Calculated properties

r2SCAN run on InGaZnO4 (amorphous, low density, 4.75 g/cm³), In atom (neighbours O at 1.99, 2.02, 2.15 and 2.24 Å; nearest metal Ga at 2.90 Å; 2.22 Å from the defect) at an O vacancy (charge +2; the missing O was bonded to 2 In and 1 Ga; nearest metals In at 2.2 Å, Ga at 2.3 Å, Zn at 2.8 Å and In at 3.3 Å) (remark: not checked against measurements; a learned potential made the glass; includes a lasting rearrangement of the glass; without the cell's charged background, about 0.2 eV higher per unit of positive charge; with the core hole its sign may differ) finished: initial-state In 1s core-level shift (CLS) from the mean In binding energy in the defect-free film = 0.80 eV, initial-state contribution to the In 1s binding energy shift, referenced to the same atom with no defect present = 0.88 eV
HISS run on a-In-Ga-Zn-O (In:Ga:Zn = 3:1:1) containing an O_i defect, at a site where it rests at charge 0 as a peroxide ion, with O bonded to Zn at 1.96 Å, In at 2.22 Å, In at 2.26 Å, and O bonded to Ga at 2.03 Å, Zn at 2.05 Å, In at 2.59 Å (remark: a learned potential made the glass; not checked against measurements, and a related check on crystals missed; a single hole may be bound too weakly; one site in one model; a lower form of another sort isn't counted) finished: correlation energy U = -0.56 eV
transition-state theory on r2SCAN+rVV10 run on α-cristobalite SiO2(101) with single silanols (one OH per surface Si) at 4.9 per nm², reaction O-H* + MoCl5 → O-MoCl4* + HCl (first ligand exchange), surface cell area 1.63 nm² (remark: this method missed its lab check on barriers) finished: decadic logarithm of the rate per available site in 1/s, from the gas phase over the barrier, at 1 Torr and 100 °C = 4.4, decadic logarithm of the rate per available site in 1/s, from the gas phase over the barrier, at 1 Torr and 200 °C = 3.2, decadic logarithm of the rate per available site in 1/s, from the gas phase over the barrier, at 1 Torr and 300 °C = 2.5, decadic logarithm of the rate per available site in 1/s, from the gas phase over the barrier, at 1 Torr and 400 °C = 2.0, log10 k (s⁻¹) for barrier crossing from the adsorbed state, 100 °C = 5.4, log10 k (s⁻¹) for barrier crossing from the adsorbed state, 200 °C = 6.7
ωB97M-V//ωB97X-D3(BJ) run on gas-phase dissociation AcOMe → CH3OC(O)CH2 + H, parent molecule: methyl acetate (remark: not checked against measurements) finished: 0 K bond dissociation energy = 4.18 eV
r2SCAN with HSE06 band edges + a polaron self-interaction correction run on HfZrO4 (space group P2_1), C substituting for Zr (C_Zr), atomically ordered alloy (remark: the host's gap may be too narrow; the carriers probably lie mostly on the host's atoms) finished: (+1/0) charge transition level above the VBM = 0.99 eV, (+1/0) charge transition level below the CBM = 4.72 eV
rev-vdW-DF2 run on TiF4/NiAl(110), clean surface, molecular adsorption, coverage 1.08 nm⁻² (remark: the same calculation in r2SCAN+rVV10 missed its lab check) finished: E_ads (negative for stable adsorption) = -1.20 eV
transition-state theory on PBE0-D3(BJ)//ωB97M-V run on gas-phase reaction InH2(iPr) → InH + C3H8 (remark: not checked against measurements; a structure keeps a stray imaginary mode; a lower saddle may have been missed) finished: log10[k∞(200 °C)/s⁻¹] = -10.5, log10[k∞(300 °C)/s⁻¹] = -6.3, log10[k∞(400 °C)/s⁻¹] = -3.4
HSE06 on r2SCAN geometries run on amorphous phase of In-Ga-Zn-O with 1:3:2 cation stoichiometry, Ga atom (bonded to 5 O at 1.86 to 2.08 Å), non-defective cell, melt-quench realization 5 (remark: such values missed their lab check; a learned potential made the glass) finished: ⁷¹Ga quadrupolar coupling constant C_Q = 12.3 MHz
ωB97M-V/C-PCM//B3LYP-D4 run on the aqueous oxidation of the Ge-Si bond of GeH2(SiH3)-SiH3 (a cluster model of SiGe) by HO2⁻, 6 further explicit waters, etchant at 1 mol/L, multistep oxidation (remark: this method missed its lab check; ωB97M-V's barriers for Ge and SiGe are far above those from measured etch rates) finished: ΔG‡(25 °C, largest rise from reactants or any earlier minimum) = 46.5 kJ/mol, common logarithm of the transition-state theory (TST) rate per bond per second in 1 molar etchant at 25 °C = 4.7
r2SCAN run on 4H-SiC, O–S defect pair (O_C–S_C), 4H polytype, charge +1, C1 symmetry, atom: the defect's O, with 3 Si as neighbours (remark: a nearby empty level may soften the modes too much; may depend on the cell's size and k-points) finished: Einstein wavenumber ν̃_E in the stiffest direction with the remaining atoms held fixed = 527 cm-1, Einstein wavenumber along the intermediate principal axis (all other atoms fixed) = 474 cm-1, Einstein wavenumber along the softest principal axis (all other atoms fixed) = 336 cm-1
transition-state theory on rev-vdW-DF2//r2SCAN+rVV10 run on bare (110) face of tungsten, reaction Mo(CO)6 → Mo(CO)5* + CO* at a full inhibitor layer of hexafluoroacetylacetone (enol) (bound by Hhfac → C5HO2F6* + ½ H2; 2.0 per nm²), 10 Pa gas pressure, 1.48 nm² cell (remark: not checked against measurements; from a constrained structure, not a true saddle; the inhibitors move aside, over an unknown barrier; the product can fall back, so it assumes a further step that takes 1 s; the top may be a constrained point on the way into the layer; with estimated vibrations) finished: log10 of the site-normalized net reaction rate in s⁻¹ at 150 °C, with competing channels neglected = -7.1, log10 of the site-normalized net reaction rate in s⁻¹ at 250 °C, with competing channels neglected = -8.7, log10 of the site-normalized net reaction rate in s⁻¹ at 350 °C, with competing channels neglected = -9.8
HSE06+rVV10 on r2SCAN+rVV10 geometries run on one Sc atom on free-standing monolayer 1T-ZrS2 with one S vacancy in the upper face (remark: the same calculation in r2SCAN+rVV10 missed its lab check) finished: depth of the deepest binding site below the free-atom energy (positive if bound) = 4.65 eV, lowest-energy-site energy with respect to an adatom on the pristine monolayer = -0.30 eV
r2SCAN on HSE06 geometries run on diamond cubic Si (space group Fd-3m), Se on Si's site, charge +1, spin 1/2, about Td symmetry, nucleus: Si with 4 Si at 2.36 Å, 5.92 Å from the atom with the most spin, mean of 24 alike (remark: the isotropic part lacks core polarization) finished: ²⁹Si isotropic hyperfine coupling constant = -2.69 MHz, ²⁹Si dipolar hyperfine coupling T (A∥ = a_iso + 2T) = -0.10 MHz
r2SCAN+rVV10 run on initially clean Ru(10-10) after adsorption of 6.5 O atoms per nm², surface unit cell of 0.92 nm² (remark: r2SCAN+rVV10's magnetism here may be an artefact) finished: average Bader charge on added O atoms coordinated to 3 Ru = -0.87 e, d(O-Ru), mean for added O bonded to 3 Ru = 2.008 Å
HSE06 on r2SCAN geometries run on amorphous phase of In-Ga-Zn-O with 2:1:1 cation stoichiometry, In atom (neighbours O at 2.06, 2.15, 2.20, 2.22 and 2.52 Å; nearest metal Ga at 3.04 Å; 1.91 Å from the defect) with the most spin in its sphere at an O vacancy (charge +1; the missing O was bonded to 3 In and 1 Ga; nearest metals In at 1.9 Å, Ga at 2.2 Å, In at 2.7 Å, In at 3.4 Å and In at 3.6 Å) (remark: a learned potential made the glass; this form is never the stable one in HSE06) finished: site-projected s spin magnetisation (PAW sphere) = 0.077 electrons, p-projected spin density integrated over the atomic PAW sphere = 0.057 electrons, l = 2 spin population in the atom's PAW augmentation sphere = 0.016 electrons
r2SCAN+rVV10 run on CoSi2(111) (bare, Si-Co-Si termination), N atom (in C6H16NSi; bonded to 2 C and Si, and to Si of the surface) of reacted SiH3(NiPr2) (split into C6H16NSi (on Co and Si) and H (on Co and Si)), surface coverage 0.91 nm⁻² (remark: other products may be lower) finished: minimum bond distance r_min(N–C) = 1.51 Å, N-C bond length (max) = 1.52 Å, d_N-Si = 1.85 Å, adsorbate–substrate bond distance d(N–Si) = 2.17 Å, perpendicular height above the outermost heavy atom of the adsorbate-free substrate = 2.3 Å
rev-vdW-DF2 run on CH3Br adsorbed on Si-terminated C54-TiSi2(111) (remark: this method missed its lab check on binding energies) finished: free energy of adsorption with harmonic vibrational contributions at 200 °C and 10 Pa = 0.70 eV, free energy of adsorption with harmonic vibrational contributions at 300 °C and 10 Pa = 0.92 eV, free energy of adsorption with harmonic vibrational contributions at 400 °C and 10 Pa = 1.13 eV
rev-vdW-DF2 run on clean Cu2O(111) surface, ordered monolayer of the thiol C11H22S (R-SH → RS* + H*, R = undec-10-enyl, H* on a surface anion), 3-molecule cell, 4.84 molecules/nm² (remark: this kind of calculation missed its lab check; such changes were mostly too negative; a non-stoichiometric surface may be more stable; the molecules pull a cation off the surface, and may etch it) finished: work function change upon coating (vacuum level shift, no band bending) = -1.03 eV
r2SCAN run on Al-for-W substitution at the (211) twin boundary in C11b WSi2, most energetically favourable site, 1 impurity atom per 0.85 nm² finished: smallest Al-Si spacing around the Al solute = 2.56 Å, smallest Al-W spacing around the Al solute = 2.92 Å, net atomic charge of the Al solute (Bader) = 1.87 e, Voronoi cell volume of the Al solute = 15.7 Å3
RPBE ΔSCF on r2SCAN+rVV10 geometries run on clean (010) face of orthorhombic NiSi (Pnma, shortest axis b), C atom (in CO; bonded to O, and to Ni of the surface) of reacted Ni(CO)4 (split into C3NiO3 (on Ni and Si) and CO (on Ni)), surface coverage 0.89 nm⁻² (remark: its lab check passed, but had no case like this; the thin slab distorts; the surface is metastable, as it has a lower form; other products may be lower) finished: BE(C 1s) relative to the Fermi edge with single-line experimental calibration = 286.02 eV
optB88-vdW//rev-vdW-DF2 run on reaction Ir(acac)(CO)2* → Ir(acac)(CO)* + CO* on Ir(111) precovered with 6.2 CH3 per nm², 1.61 nm² cell, acac: acetylacetonate (remark: the same calculation in rev-vdW-DF2 missed its lab check on clean surfaces' barriers) finished: activation energy from the adsorbed reactant = 0.38 eV, ETS − E(gas-phase reactant) = -1.30 eV, change in apparent activation energy relative to the clean surface, both measured from the gas phase = 1.25 eV
HSE06 on r2SCAN+rVV10 geometries run on 180°-twisted PtSe2 bilayer with AbC AcB stacking, under -2% biaxial strain, stacking listed bottom to top, anions in uppercase (remark: not checked against measurements) finished: difference in mean electrostatic potential at the atomic sites (upper layer minus lower) = 68.1 mV
harmonic transition-state theory on RPBE//rev-vdW-DF2 run on transfer of one CH3CH(CH2)CH3 ligand from adsorbed Al(CH3CH(CH2)CH3)2F to the Al/Co-terminated CoAl(110) surface to leave adsorbed Al(CH3CH(CH2)CH3)F (remark: an earlier saddle may be higher; no saddle was found on the path) finished: log10 of the forward rate constant in s⁻¹ at 200 °C = 13.0, log10 of the forward rate constant in s⁻¹ at 300 °C = 13.1, log10 of the forward rate constant in s⁻¹ at 400 °C = 13.1, log10(k_rev/s⁻¹) at 300 °C, per site at unit coverages = 6.3, log10 of the reactive sticking coefficient at 300 °C = -5.1
r2SCAN run on Re (space group P63/mmc), slip by 1/3[1-100] on (0001) (remark: not checked against measurements) finished: unstable SFE with out-of-plane relaxation only = 662 mJ/m², u_max/u_slip on the γ-line, with relaxation only perpendicular to the slip plane = 0.57, maximum restoring stress, relaxation along the plane normal only = 11.01 GPa, generalized stacking fault energy (GSFE) at the end of the slip path, relaxed only normal to the fault plane = 202 mJ/m²